{"formula": "CaCuSb", "sg": "P63/mmc", "case": "Te substituting for Sb, 1 in 8", "xc": "DFT-PBEsol", "average DOS within approximately ±0.4 eV of the Fermi level [states/eV per atom]": 0.338}